Calculated properties

scission of surface-bound Al(CH2CHCH2)Cl into surface-bound AlCl and CH2CHCH2 on the Al/Ni termination of NiAl(110)
functional: r2SCAN+rVV10//rev-vdW-DF2
remark: the same calculation in rev-vdW-DF2 missed its lab check; the saddle has no imaginary mode on a rigid slab
Ea from the adsorbed reactant: 0.20 eV

CH3NCH2(ads) → CH3NCH(ads) + H(ads) on CoSi(100) with mixed Co/Si termination
functional: optB88-vdW//rev-vdW-DF2
remark: the same calculation in rev-vdW-DF2 missed its lab check
Ea from the adsorbed reactant: 0.65 eV
apparent activation barrier, referenced to the gas-phase reactant: -1.19 eV

*CH2CH → *C2H2 + *H on NbSi2(10-12) (Si-terminated)
functional: r2SCAN+rVV10//rev-vdW-DF2
remark: the same calculation in rev-vdW-DF2 missed its lab check; the barrier may be far too high, as the path may not begin at the reactant's lowest pose
Ea from the adsorbed reactant: 0.79 eV

the reaction Ru(tmm)(CO)3* → Ru(tmm)(CO)2* + CO* on Ru(0001), tmm: trimethylenemethane
functional: rev-vdW-DF2
remark: this method missed its lab check; the saddle is mainly another motion than the bond's breaking
Ea from the adsorbed reactant: 0.26 eV
apparent activation barrier, referenced to the gas-phase reactant: -3.14 eV

CH3CH2CH2C* → CH3CH2CHC* + H* on Co(0001)
functional: rev-vdW-DF2
remark: this method missed its lab check
Ea from the adsorbed reactant: 0.53 eV

the reaction N(CH3)3* → CH3N(CH2)CH3* + H* on Al-terminated RuAl(100)
functional: rev-vdW-DF2
remark: this method missed its lab check
Ea from the adsorbed reactant: 1.38 eV
apparent activation barrier, referenced to the gas-phase reactant: 0.39 eV

Mo(NH3)Cl3* → Mo(NH3)Cl2* + Cl* on the Mo/N-terminated β-Mo2N(001) surface
functional: rev-vdW-DF2
remark: this method missed its lab check
Ea from the adsorbed reactant: 0.03 eV

Ta(CH3O)3N* dissociation into Ta(CH3O)3* and N* on the N-terminated ε-TaN(10-11) surface
functional: rev-vdW-DF2
remark: this method missed its lab check; the saddle is mainly another motion than the bond's breaking
Ea from the adsorbed reactant: 1.88 eV

elementary step *OH → *H + *O on Rh(111)
functional: r2SCAN+rVV10//rev-vdW-DF2
remark: the same calculation in rev-vdW-DF2 missed its lab check; the slab's lower magnetic state isn't used
Ea from the adsorbed reactant: 1.11 eV

*CH3CH2CH2 → *CH3CHCH2 + *H on Al3Ti(110) (Al-terminated)
functional: r2SCAN+rVV10//rev-vdW-DF2
remark: the same calculation in rev-vdW-DF2 missed its lab check
Ea from the adsorbed reactant: 1.15 eV

the reaction Al(CH2CHCH2)(C2H5)* → Al(C2H5)* + CH2CHCH2* on Al/Co-terminated CoAl(110)
functional: RPBE//rev-vdW-DF2
Ea from the adsorbed reactant: 0.26 eV

O atom transfer from adsorbed CH3C(O)CHC(CH2)O to the Al-terminated θ-CuAl2(001) surface, leaving CH3CCHC(CH2)O*
functional: RPBE//rev-vdW-DF2
Ea from the adsorbed reactant: 0.22 eV